Calculated properties

anti-ThCr2Si2-type La2BiO2 by r2SCAN+rVV10 -> net spin moment 0.00 μB per atom
Si2Te in No. 166 by vdW-DF-cx -> net spin moment 0.00 μB per atom
ZnInAsTe in R3m by DFT-r2SCAN -> net spin moment 0.00 μB per atom
Fe3Co4Si in R-3m by DFT-r2SCAN -> net spin moment 1.96 μB per atom
ordered HgTe0.25Se0.25S0.5 in No. 121 by r2SCAN+rVV10 -> net spin moment 0.00 μB per atom
InAl7N8 in Cm by r2SCANh -> net spin moment 0.00 μB per atom
ordered Mg0.75Cd0.25O in No. 221 by DFT-r2SCAN -> net spin moment 0.00 μB per atom
delta-yttrium(III) sulfide in No. 11 by DFT-r2SCAN -> net spin moment 0.00 μB per atom
MgAuGa in No. 189 by r2SCAN+rVV10 -> net spin moment 0.00 μB per atom
Pb4SnTe5 in No. 166 by r2SCANh -> net spin moment 0.00 μB per atom
TaFeSi in No. 62 by r2SCAN+rVV10 -> net spin moment 0.00 μB per atom
Mo3B4 in Immm by DFT-r2SCAN -> net spin moment 0.00 μB per atom